hybrid DFT (HSE06) gives Ru_Ge in α-Ge (at the measured lattice, charge -1, spin 1/2, about C3v symmetry, nucleus: Ge with 4 Ge at 2.44 to 2.45 Å, 7.94 Å from the atom with the most spin, mean of 3 alike) (remark: sensitive to the k-mesh; rough, as it's sensitive to the k-mesh; the isotropic part lacks core polarization) an a_iso(⁷³Ge) of -12.1 MHz and a ⁷³Ge axial hyperfine parameter b (defined by A∥ = a + 2b) of -0.37 MHz. DD-PBE0 on HSE06 geometries gives a nearest-neighbor N_O–N_O pair in quartz-type GeO₂ (charge -1, spin 1/2, about C1 symmetry, nucleus: Ge with 3 O at 1.74 to 1.77 Å and 1 N at 1.81 Å, 1.81 Å from the atom with the most spin) (remark: this charge is never the stable one; the isotropic part lacks core polarization) an a_iso(⁷³Ge) of 23.6 MHz and a ⁷³Ge axial hyperfine parameter b (defined by A∥ = a + 2b) of 0.63 MHz.